DFT results

Task: estimate the RPBE result for the [010] symmetric tilt grain boundary with (103) boundary plane in C11b MoSi2 (remark: not checked against measurements).
Answer: work of separation 3.44 J/m²

Task: estimate the HSE06 on r²SCAN geometries result for an O atom (bonded to 1 In and 2 Ga; 2.96 Å from the defect) at an O vacancy holding two H (charge +2; as one H on metal and a hydroxyl; the missing O was bonded to 2 In and 1 Ga; nearest metals Ga at 1.8 Å, In at 2.1 Å, In at 3.0 Å, Ga at 3.7 Å and Ga at 3.7 Å) in glassy InGaZnO4 (remark: such values missed their lab check; a learned potential made the glass).
Answer: quadrupole coupling C_Q of ¹⁷O 5.43 MHz

Q: What does a collision-limit estimate on ωB97M-V//PBE0-D3(BJ) give for the gas-phase reaction SiH4 → SiH3 + H (remark: not checked against measurements)?
A: The log10 of an upper bound on the high-pressure rate constant in s⁻¹ (200 °C) is -25.4, the log10 of an upper bound on the high-pressure rate constant in s⁻¹ (300 °C) is -17.9 and the log10 of an upper bound on the high-pressure rate constant in s⁻¹ (400 °C) is -12.7.

Task: estimate the RPBE result for the jump of one solute Ag atom into a neighboring Cu vacancy in Cu (Fm-3m) (2.53 Å jump with fractional vector 0, 0.5, 0.5) (remark: not checked against measurements).
Answer: energy barrier 0.50 eV

Task: estimate the optB88-vdW//r²SCAN+rVV10 result for the reaction SiH3(NiPr2) → SiH2(NiPr2)* + H* (SiH3(NiPr2) = (diisopropylamino)silane) at a full inhibitor layer of (dimethylamino)trimethylsilane (bound by SiMe3(NMe2) → SiC5H14N* + ½ H2; 2.0 per nm²) on bare W(110) (1.48 nm² cell) (remark: not checked against measurements; other bonds change too; the inhibitors move aside, over an unknown barrier).
Answer: reaction energy (from the separated reactants to the adsorbed products) -2.33 eV

Q: What does r²SCAN on HSE06 geometries give for Re_Si in α-quartz SiO2 (P3221) (charge -1, spin 2, about C2 symmetry, nucleus: O with 2 Si at 1.62 to 1.63 Å, 4.28 Å from the atom with the most spin, mean of 2 alike) (remark: the ground state is unsure; in a test radical the isotropic part was over 25% off the all-electron value)?
A: The isotropic ¹⁷O hyperfine coupling a is -0.93 MHz and the axial ¹⁷O hyperfine coupling b (A∥ = a + 2b) is -0.36 MHz.

Q: What does RPBE//rev-vdW-DF2 give for the dissociation of adsorbed CH3C(CH2)CH3 into adsorbed CH3C(CH)CH3 and H on Ru(0001)?
A: The activation barrier from the adsorbed reactant is 0.28 eV and the energy of the transition state relative to the gas-phase reactant is 0.13 eV.

Q: What does r²SCAN+rVV10 give for Si0.5Ge0.5(100), with OH on each dimer's Si and H on its Ge, on alternate sides of the row, after replacing 1.6 OH per nm² by Cl (1.23 nm² cell) (remark: one random arrangement of the alloy)?
A: The mean Bader charge before the modification (surface Si bonded to 1 Cl of the added atoms) is 1.03 e, the mean Bader charge after the modification (surface Si bonded to 1 Cl of the added atoms) is 0.76 e, the mean length of the intact back bonds to Ge, Si before the modification (surface Si bonded to 1 Cl of the added atoms) is 2.401 Å and the mean length of the intact back bonds to Ge, Si after the modification (surface Si bonded to 1 Cl of the added atoms) is 2.396 Å.

Task: estimate the r²SCAN+rVV10 result for a free-standing (-201) film of 6 cation layers cut from β (C2/m) Ga2O3 (indexed on a 12.2 × 3.0 × 5.8 Å cell, 2×1 cell, with 2 HCl taken up on each face per 45 Å² cell) (remark: not checked against measurements; sensitive to the arrangement of H; the k-mesh can miss a band edge).
Answer: ionisation energy (mean of both faces) 7.53 eV, electron affinity (mean of both faces) 5.39 eV and computed band gap (counting any surface states) 2.14 eV

Task: estimate the B3LYP-D4/C-PCM result for aqueous InCl2(H2O)-SbH2 (before any attack on the bond shown by the dash).
Answer: In-Sb distance (bond to the leaving group) 2.784 Å

Q: What does r²SCAN give for B substituting for Si at the coincidence interface of tetragonal WSi2(110) with Ta-terminated WC-type TaN(0001) (one solute atom per 0.71 nm², matched at 4:9 surface cells, rotated by 0.2°, TaN strained by 3.1% and 2.3%) (remark: not checked against measurements; an idealized interface, with no sites tried inside the TaN)?
A: The segregation energy from a substitutional site in bulk WSi2 (negative if bound) (most stable site) is -1.01 eV.

Task: estimate the RPBE result for solute W at the Σ11 (332) [1-10] symmetric tilt boundary of a bcc Mo bicrystal (1.07 solute atoms per nm²) (remark: the same calculation in r2SCAN missed its lab check; the solute's site lies off the boundary plane).
Answer: segregation energy from its most stable site in bulk Mo (negative if bound) (most stable site) 0.01 eV